r²SCAN on HSE06 geometries run on HfZrO4 (hafnium zirconium oxide) (Pc, no. 7), gallium atom occupying a hafnium lattice site neighboring an aluminum atom occupying a zirconium lattice site, polar orthorhombic phase, Hf and Zr in alternate (001) planes, charge -1, spin 1/2, about C1 symmetry, nucleus: Al with 6 O at 1.92 to 2.00 Å, part of the defect, 1.95 Å from the atom with the most spin (remark: this charge is never the stable one) finished: quadrupole coupling eQVzz/h of ²⁷Al = 2.73 MHz, net spin on the atom (in its Voronoi cell) = -0.008 electrons
r²SCAN run on asymmetric coincidence-site-lattice GB in bcc Mo, Σ = 75, 52.2°, (3 -4 0)/(2 -11 10), with S interstitial, site ranked 85 of 93 from the most stable by a learned potential, 0.67 solute atoms per nm² (remark: the solute changed the boundary's structure) finished: shortest S-Mo distance = 2.47 Å, Bader charge of the S solute = -1.07 e, Voronoi volume of the S solute = 15.3 Å³
r²SCAN run on a-InGaZnO (In:Ga:Zn = 2:3:1), O atom (neighbours Ga at 1.81 Å (which has 4 O), Ga at 1.85 Å (3 O), In at 2.24 Å (6 O); 3.26 Å from the defect) at an O vacancy (charge 0; the missing O was bonded to 1 In and 2 Ga; nearest metals Ga at 1.7 Å, Ga at 1.8 Å, In at 2.6 Å, In at 3.2 Å and Zn at 3.5 Å) (remark: not checked against measurements; a learned potential made the glass; with the core hole its sign may differ) finished: initial-state O 1s binding-energy shift (relative to its element's mean in the defect-free film) = -0.29 eV, initial-state O 1s binding-energy shift (relative to the same atom without the defect) = -0.25 eV
r²SCAN with semicore states run on a-InGaZnO (In:Ga:Zn = 1:3:6), Ga atom (bonded to 4 O at 1.81 to 1.87 Å), defect-free, quenched sample 6 (remark: such values missed their lab check; a learned potential made the glass) finished: quadrupole coupling C_Q of ⁷¹Ga = 26.6 MHz
HSE06 run on α-GeSe (Pnma, no. 62), palladium atom occupying a germanium lattice site, with the pure elements as reservoirs (remark: a hybrid suits this metal reservoir poorly; not checked against measurements) finished: formation energy with Fermi level in mid gap = 0.25 eV, most stable charge with Fermi level in mid gap = -1 e, formation energy with Fermi level at valence band top (charge 0) = 0.32 eV, formation energy with Fermi level at valence band top (charge -1) = 0.93 eV, formation energy with Fermi level at valence band top (charge -2) = 1.80 eV
r²SCAN run on amorphous In-Zn oxide (In:Zn = 5:1), In atom (bonded to 6 O; 2.95 Å from the defect) at interstitial H (charge -1; as a hydroxyl; nearest metals In at 2.6 Å, In at 2.6 Å, In at 2.7 Å, Zn at 2.9 Å and In at 2.9 Å) (remark: not checked against measurements; a learned potential made the glass; it may ionize in a larger cell; metals trap two of the electrons, and in HSE06 such forms are almost never as stable as charge +1; includes a lasting rearrangement of the glass; without the cell's charged background, about 0.2 eV higher per unit of positive charge; with the core hole its sign may differ) finished: initial-state In 1s binding-energy shift (relative to its element's mean in the defect-free film) = -0.04 eV, initial-state In 1s binding-energy shift (relative to the same atom without the defect) = 0.29 eV
r²SCAN run on additional Br atom in a-Ti35Si22N43, in one cell, at the most stable site, with nearby atoms Ti 2.57, Ti 2.61, Ti 2.70, Ti 2.73, N 2.76, Ti 2.87, N 2.92 Å away (remark: a most stable site has a host atom moved to another place, and a lower one may have been missed; a learned potential made the glass) finished: vibrational frequency of Br in the fixed host (lowest of three modes) = 142 cm⁻¹, vibrational frequency of Br in the fixed host (middle of three modes) = 176 cm⁻¹, vibrational frequency of Br in the fixed host (highest of three modes) = 200 cm⁻¹
HSE06-D3(BJ)//r²SCAN+rVV10 run on LaCl3 (bulk) (P63/m), etch reaction LaCl3(s) + HNMe2(g) → LaCl2(NMe2)(g) + HCl(g) (remark: only r2SCAN+rVV10 has a lab check's verdict) finished: overall reaction energy per atom removed = 4.90 eV
HSE06-D3(BJ)//r²SCAN+rVV10 with a ωB97M-V cluster correction run on slab of Ge(110) whose top-layer atoms are each capped with one H, etch step (*Ge)(*GeH)GeBr2 → the surface without it + GeBr2(g) (GeBr2 leaving; once the site has reacted with 1 HBr), 1.36 nm² cell (remark: not checked against measurements) finished: reaction energy (to the adsorbed products, before desorption) = 0.10 eV
PBEsol on r²SCAN geometries run on Sb on Ta's site in amorphous Cu50Ta50, mean over sites (remark: not checked against measurements; a learned potential made the glass; only 2 sites gave a value; sites were chosen for an easy hop of the host's atom) finished: binding energy to a neighbouring Ta vacancy (positive if they attract) = 0.32 eV, barrier to hop into a neighbouring Ta vacancy = 0.29 eV
r²SCAN+rVV10//rev-vdW-DF2 run on conversion of AlI* + H* to Al* + HI* over NiAl(100) with Al termination (remark: this method puts whole depositions too far uphill) finished: reaction energy (each species adsorbed separately) = 2.12 eV
r²SCAN-D4//ωB97X-D3(BJ) run on gas-phase formation of PtF5I and SiH2FI from PtF6 and SiH2I2 via ligand exchange (remark: not checked against measurements; strong spin-orbit coupling is left out) finished: reaction enthalpy at 298 K = -204.6 kJ/mol
harmonic transition-state theory on optB88-vdW//rev-vdW-DF2 run on elementary step N(CH3)2* → CH3NCH2* + H* on the Si-terminated (10-12) surface of NbSi2 at a preadsorbed Si coverage of 13.7 nm⁻², 1.53 nm² cell (remark: the same calculation in rev-vdW-DF2 missed its lab check on clean surfaces' barriers; the surface itself rearranges; the layer rearranges into a lower form than its reference; the layer has a lower arrangement that the search missed) finished: log10 of the backward rate constant in s⁻¹ (300 °C, per site at unit coverages) = 3.6
HSE06 on r²SCAN geometries run on amorphous GaZnO_x (Ga/Zn = 5/1), H atom (of a hydroxyl; nearest O at 0.981 and 1.65 Å; its O has Ga at 1.85 Å (which has 4 O), Zn at 2.13 Å (5 O)) at interstitial H (charge -1; as a hydroxyl; nearest metals Ga at 2.3 Å, Ga at 2.5 Å, Ga at 2.6 Å, Zn at 2.7 Å and Ga at 2.9 Å) (remark: such values missed their lab check, which had only other elements; a learned potential made the glass; metals trap two of the electrons) finished: quadrupole coupling C_Q of ²H = 0.238 MHz, field-gradient asymmetry η = 0.09
r²SCAN run on amorphous In-Zn oxide (In:Zn = 1:3), O atom (bonded to 1 In and 3 Zn; 3.07 Å from the defect) at an O vacancy (charge 0; the missing O was bonded to 1 In and 3 Zn; nearest metals Zn at 1.8 Å, Zn at 1.9 Å, In at 2.2 Å, Zn at 2.8 Å and Zn at 3.4 Å) (remark: not checked against measurements; a learned potential made the glass; with the core hole its sign may differ) finished: initial-state O 1s binding-energy shift (relative to its element's mean in the defect-free film) = -0.06 eV, initial-state O 1s binding-energy shift (relative to the same atom without the defect) = 0.16 eV
optB86b-vdW on r²SCAN geometries run on TiSi2 (Fddd), Os migration by the vacancy mechanism, on Ti's site, paired with a vacancy of Ti, axes a < b < c (remark: not checked against measurements) finished: solute-vacancy binding energy (positive if they attract) = 0.36 eV
r²SCAN+rVV10 run on Si(100)-(2×1):Br with one Br per dimer atom, etch step (*Si)2(*SiBr)SiBr + H2O(g) → (*Si)2(*SiBr)Si(OH) + HBr(g) (H2O replacing Br), 1.18 nm² cell (remark: the saddle covers only a later part of the step; the saddle may be that of another motion) finished: Si-O distance at the transition state (a bond that the reaction forms) = 1.67 Å, Br-H distance at the transition state (a bond that the reaction forms) = 1.47 Å, O-H distance at the transition state (a bond that the reaction breaks) = 1.58 Å, Si-Br distance at the transition state (a bond that the reaction breaks) = 3.91 Å
LAK ΔSCF on r²SCAN geometries run on amorphous InZnO_x (In/Zn = 2/1), In atom (neighbours O at 2.05, 2.22, 2.22, 2.23 and 2.60 Å; H at 1.88 Å; nearest metal In at 3.18 Å; 1.88 Å from the defect) at an O vacancy holding one H (charge +1; as H on metal; the missing O was bonded to 3 In and 1 Zn; nearest metals In at 2.1 Å, In at 2.2 Å, In at 2.5 Å, Zn at 2.7 Å and In at 3.6 Å) (remark: not checked against measurements; a learned potential made the glass; includes a lasting rearrangement of the glass; without the cell's charged background, about 0.2 eV higher per unit of positive charge) finished: core-level In 3d binding-energy shift (relative to its element's mean in the defect-free film) = 0.17 eV
r²SCAN run on SiC (F-43m, no. 216), in shear on (110) along [1-10], other stresses relaxed finished: stiffness of the softest long-wavelength acoustic wave (at 45.5% shear strain) = 11.4 GPa
r²SCAN run on an O vacancy near the interface of Al2O3 on Si(001), 1.0 Å into the amorphous Al2O3 from interface 2, the lower (001) face of Si against Al2O3, at a site bonded to 2 Al + 1 Si (remark: one site in one model; one charge is only metastable; a nearby site is lower; a lower state of another sort isn't counted; the same calculation in HSE06 missed its lab check) finished: transition level above valence band of Si (+1/0) = -0.87 eV
LAK on r²SCAN geometries run on amorphous InGaO_x (In/Ga = 1/1), Ga atom (bonded to 4 O; 3.71 Å from the defect) at an O vacancy (charge 0; the missing O was bonded to 2 In and 1 Ga; nearest metals Ga at 1.6 Å, In at 2.0 Å, In at 2.3 Å, In at 3.6 Å and In at 3.7 Å) (remark: such values missed their lab check; a learned potential made the glass; the sign means little, as η is near 1) finished: quadrupole coupling C_Q of ⁷¹Ga = -18.5 MHz
HSE06 run on β-Ga2O3 (C2/m, no. 12), iron atom occupying a gallium lattice site neighboring a carbon atom occupying an oxygen lattice site, charge +3, spin 2, on the Ga site with 6 O at a mean 2.00 Å and the O site with 3 Ga at a mean 1.87 Å, about Cs symmetry, nucleus: Ga with 5 O at 1.88 to 2.03 Å, 3.52 Å from the atom with the most spin, mean of 2 alike (remark: the isotropic part lacks core polarization) finished: principal ⁶⁹Ga hyperfine value (smallest in size) = 6.80 MHz, principal ⁶⁹Ga hyperfine value (middle in size) = 6.96 MHz, principal ⁶⁹Ga hyperfine value (largest in size) = 8.90 MHz
rev-vdW-DF2//r²SCAN+rVV10 run on (100) HfF4 surface, ligand transfer F* + CCl4 → Cl* + CFCl3, which hands Cl to a top Hf atom (originally bonded to 6 F), 1.52 nm² cell (remark: not checked against measurements) finished: adsorption energy before reaction (negative if bound) = -0.31 eV, reaction energy (from the separated reactants to the separated products) = 0.08 eV, reaction energy (from the separated reactants to the adsorbed products, before desorption) = 0.14 eV, desorption energy of the gaseous product = -0.05 eV
transition-state theory on PBEsol with r²SCAN+rVV10's prefactor run on single Ag atom adsorbed on the Cu(100) surface at a biaxial tensile strain of 3% (remark: not checked against measurements) finished: rate per path of hopping in the easiest direction (25 °C) = 7000 s⁻¹, rate per path of hopping in the easiest direction (100 °C) = 370000 s⁻¹, rate per path of hopping in the easiest direction (250 °C) = 3.3e+07 s⁻¹, rate per path of hopping in the easiest direction (400 °C) = 4.1e+08 s⁻¹